Simulation summary

| Crystal | Case | Method | Remark | Result |
|---|---|---|---|---|
| zinc-blende ZnS(110) with mixed molecular and dissociated H2S, one per top Zn, one third as SH and H | C atom (in C6H7N; bonded to 2 C and N) of reacted aniline (bonded to the surface, from which H2S came loose), θ = 0.82 nm⁻² | r2SCAN ΔSCF on r2SCAN+rVV10 geometries | not checked against measurements; the surface is metastable, as it has a lower form; other products may be lower | shift in carbon 1s binding energy from that of carbon bonded to nitrogen and 2 carbon atoms in aniline vapour -0.73 eV; initial-state part of the C 1s shift (relative to C bonded to N and 2 C in gaseous aniline) 0.65 eV; final-state (screening) part of the C 1s shift (relative to C bonded to N and 2 C in gaseous aniline) -1.38 eV |
| pristine p(2×2)-reconstructed Ge(100) with buckled dimers | C atom (bonded to O and Co; one of 2 alike) of intact adsorbed CoCp(CO)2, θ = 0.78 nm⁻² | r2SCAN ΔSCF on r2SCAN+rVV10 geometries | not checked against measurements; less sure, as electrons probably drifted into a level that the hole pulls down | core-level C 1s binding-energy shift (relative to C bonded to O and Co in gaseous CoCp(CO)2) -0.39 eV; final-state (screening) part of the C 1s shift (relative to C bonded to O and Co in gaseous CoCp(CO)2) -2.11 eV |
| bare AlN(10-10) | C atom (bonded to H and 2 C; C-C 1.38 to 1.39 Å; one of 2 alike) of intact adsorbed pyridine, coverage 1.08 per nm² | r2SCAN ΔSCF on r2SCAN+rVV10 geometries | not checked against measurements; less sure, as electrons probably drifted into a level that the hole pulls down | core-level C 1s binding-energy shift (relative to C bonded to H and 2 C in gaseous pyridine, the lower in binding energy of 2 such) 0.22 eV; initial-state part of the C 1s shift (relative to C bonded to H and 2 C in gaseous pyridine, the lower in binding energy of 2 such) 1.50 eV; final-state (screening) part of the C 1s shift (relative to C bonded to H and 2 C in gaseous pyridine, the lower in binding energy of 2 such) -1.28 eV |
| α-cristobalite SiO2(101) slab with single (Q3) silanols at a coverage of 4.9 nm⁻² | C atom (in C6H18N3O3Zr; bonded to 3 H and N; one of 5 alike) of the adsorbed product of the step O-Zr(NMe2)3* + O3 → O-Zr(NMe2)2(NMeCH2-OOOH)* (earlier: Zr(NMe2)4 binds at O-H and loses NMe2 as HNMe2), θ = 0.61 nm⁻² | HSE06 ΔSCF on r2SCAN+rVV10 geometries | not checked against measurements; the product may have lower forms | carbon 1s core-level binding-energy shift relative to gas-phase TDMAZ C bonded to 3 H and N, averaged over 8 atoms -0.03 eV |
| pristine monoclinic HfO2(-111) | C atom (in C4H10Ga; bonded to 3 H and C; 2.2 Å above the adsorbate-free surface's top heavy atom) of the adsorbed product of the step GaEt3 → GaEt2* + Et*, θ = 0.76 nm⁻² | PBEsol ΔSCF on r2SCAN+rVV10 geometries | not checked against measurements; the product may have lower forms | C 1s core-level shift (CLS) referenced to the C atom with 3 H and one C as neighbors in an isolated GaEt3 molecule -0.67 eV |
| distorted form of the adsorbate-free c-TaN(100) surface | C atom (bonded to 2 H, N and C; one of 4 alike) of intact adsorbed Hf(NEtMe)4, θ = 0.65 nm⁻² | RPBE ΔSCF on r2SCAN+rVV10 geometries | not checked against measurements; the thin slab distorts; the surface is metastable, as it has a lower form; the slab is probably too thin, so it may be 0.4 eV off; the hole is probably overscreened in this small cell | core-level C 1s binding-energy shift (relative to C bonded to 2 H, N and C in gaseous Hf(NEtMe)4, after adding the adsorbate-free surface's work function) -1.04 eV |
| hydroxylated bixbyite In2O3(111) substrate with 3.4 × 10¹⁴ bridging OH groups/cm² | C atom (in C6H6N; bonded to H and 2 C; one of 5 alike) of the adsorbed product of the step OH* + aniline → NHPh* + H2O, θ = 0.56 nm⁻² | HSE06 ΔSCF on r2SCAN+rVV10 geometries | not checked against measurements; the product may have lower forms | core-level C 1s binding-energy shift (relative to C bonded to H and 2 C in gaseous aniline, C-C 1.39 to 1.40 Å) -1.32 eV |
| Pt(111), with a quarter layer of O in fcc hollows (2×2) | C atom (in C9H9O3Ru; bonded to 3 H and C) of the adsorbed product of the step Ru(dmbd)(CO)3 → C9H9O3Ru* + H* (Ru(dmbd)(CO)3 dissociates at a C-H bond of one of the diene's methyls; dmbd = 2,3-dimethylbutadiene), coverage 0.94 per nm² | r2SCAN ΔSCF on r2SCAN+rVV10 geometries | not checked against measurements; the program warned about the relaxation's electronic state; the product may have lower forms | core-level C 1s binding-energy shift (relative to C bonded to 3 H and C in gaseous Ru(dmbd)(CO)3, after adding the adsorbate-free surface's work function) -0.86 eV; initial-state part of the C 1s shift (relative to C bonded to 3 H and C in gaseous Ru(dmbd)(CO)3, after adding the adsorbate-free surface's work function) 0.97 eV; final-state (screening) part of the C 1s shift (relative to C bonded to 3 H and C in gaseous Ru(dmbd)(CO)3, after adding the adsorbate-free surface's work function) -1.83 eV |